Calculated properties

[optB88-vdW//rev-vdW-DF2] N2(ads) on CH2CHCHCH2-precovered Ru(0001) with a CH2CHCHCH2 areal density of 2.0 × 10^14 cm⁻², lateral cell area: 1.02 nm² (remark: the same calculation in rev-vdW-DF2 missed its lab check on clean surfaces): adsorption energy E_ads (negative = bound) = -0.91 eV, coverage-induced change in adsorption energy from the clean surface (positive if weaker) = -0.17 eV
[DFT-LDA] bilayer of H-MoSTe (S-Mo-Te from the bottom) on H-MoSTe (Te-Mo-S from the bottom) in AbA CbC stacking, stacking notation starts at the bottom, capitals mark anions (remark: not checked against measurements; rough, as the gap is nearly or fully closed): VBM relative to the vacuum level above = -3.560 eV, conduction band minimum relative to the top vacuum level = -3.661 eV
[transition-state theory on r2SCAN+rVV10] clean Si(111) (2×2) surface with adatoms and rest atoms, etch step SF6(g) → 2 F (each on 1 Si) + SF4 (near the surface, with no covalent bond to it), with the surface's Si-Si parted (SF6 breaking its S-F bond), A = 1.54 nm² per surface cell (remark: not checked against measurements): log10(rate/s⁻¹) per free site, from the gas at 1 Torr and 25 °C = -2.5, log10(rate/s⁻¹) per free site, from the gas at 1 Torr and 250 °C = 0.2, log10(rate/s⁻¹) per free site, from the gas at 1 Torr and 600 °C = 1.9, log10 of the first-order rate constant in s⁻¹ for reaction of the adsorbed reactant at 25 °C = 3.8, log10 of the first-order rate constant in s⁻¹ for reaction of the adsorbed reactant at 250 °C = 8.0, log10 of the first-order rate constant in s⁻¹ for reaction of the adsorbed reactant at 600 °C = 10.3
[PBEsol on HSE06 geometries] monoclinic hafnium(IV) oxide in P2_1/c, H_i–W_Hf, charge 0, spin 1/2, about C1 symmetry, nucleus: Hf with 7 O at 2.04 to 2.26 Å, 3.34 Å from the atom with the most spin (remark: hardly checked against measurements for such a metal; the isotropic part lacks core polarization): isotropic component of the ¹⁷⁷Hf hyperfine tensor = 11.2 MHz, ¹⁷⁷Hf anisotropic hyperfine parameter b (A∥ = a + 2b) = -0.39 MHz
[RPBE on r2SCAN geometries] an extra Au atom in amorphous Ru50Zr50, relaxed from the largest voids, mean over sites (remark: the same calculation in r2SCAN missed its lab check; a learned potential made the glass; single hops understate the barrier to diffusion): Em of the easiest single hop = 0.92 eV
[rev-vdW-DF2] OH-terminated amorphous InGaZnO4 (6.9 OH nm⁻²), band of the Ga-O stretch of O bonded to Ga and Mo (mixed with the Mo-O stretch of O bonded to Ga and Mo; one mode per cell) at the reacting site before the step O-MoO2Cl* + H2O → O-MoO2(OH)* + HCl (earlier: MoO2Cl2 binds at O-H and loses Cl as HCl), A_cell = 1.2 nm² (remark: not checked against measurements; one small patch, and a learned potential made the glass; less sure, as it couples to atoms that were held): IIR per cell (E ⊥ surface) = 6.6 km/mol
[DFT (PBEsol)] a single Pd adatom at a close-packed step of Pt(100) (remark: the same calculation in r2SCAN+rVV10 missed its lab check on metal adatoms): adsorption energy of the adatom attached to the step from the lower terrace, free-atom reference (negative = bound) = -4.430 eV
[RPBE//rev-vdW-DF2] HCO adsorbed on Mo(321) precovered with 10.8 F per nm², 1.11 nm² cell (remark: the same calculation in rev-vdW-DF2 missed its lab check on clean surfaces; the layer rearranges into a higher form than its reference, and a lower one may exist): formation energy referenced to gas-phase CH4, H2O and H2 = 2.28 eV, coverage-induced change in adsorption energy from the clean surface (positive if weaker) = 1.39 eV
[HSE06 hybrid DFT] zinc-blende CdTe in F-43m, vacancy of Cd next to a vacancy of Te, in its lowest form at each charge (remark: not checked against measurements): change in defect formation energy at -1.5% volumetric strain under hydrostatic deformation, charge state +2, Fermi level at the VBM = 97 meV, change in defect formation energy at +1.5% volumetric strain under hydrostatic deformation, charge state +2, Fermi level at the VBM = -120 meV, formation energy relative to the unstrained crystal at -2% biaxial strain in the (001) plane, most stable orientation, defect charge +2, Fermi energy at the valence band edge = 60 meV, formation energy relative to the unstrained crystal at +2% biaxial strain in the (001) plane, most stable orientation, defect charge +2, Fermi energy at the valence band edge = -5 meV, change in defect formation energy at -1% strain under uniaxial stress along [110] for charge state +2, most favorable orientation, Fermi level at the VBM = 59 meV, change in defect formation energy at +1% strain under uniaxial stress along [110] for charge state +2, most favorable orientation, Fermi level at the VBM = -4 meV
[PBE0-D3(BJ)//ωB97X-D3(BJ)] gaseous MoCl(NCMe), name: (acetonitrile)chloromolybdenum (remark: not checked against measurements; a ground state's spin is unsure; the ion may have a lower form): adiabatic electron affinity (anion optimises to a rearranged structure) = 1.52 eV
[r2SCAN+rVV10] SiO2/Si(001) interface (model 2), Si dangling bond (backed by three Si, a centre of the Pb family) near the interface, 1.2 Å into the Si from interface 2, total charge 0, reaction: Si-H + NH3 → Si-NH2 + H2 (remark: one path at one site in one model; the bonds that change differ from those named; the products have a lower arrangement; not checked against measurements): E_final − [E(isolated neutral passivated site) + E(NH3, gas)] = 1.13 eV
[r2SCAN+rVV10//rev-vdW-DF2] the reaction AlH(CH3)2* → Al(CH3)2* + H* on Al-terminated Al3Ti(110) precovered with 3.6 N(CH3)2 per nm², 1.4 nm² cell (remark: the same calculation in rev-vdW-DF2 missed its lab check on clean surfaces' barriers; the layer rearranges into a higher form than its reference, and a lower one may exist; an adsorbed state may be short-lived; only an estimate, as no saddle converged; the top lies below the separated reactants or products): reverse barrier height, Eb,rev, from products at infinite separation on the surface = 0.17 eV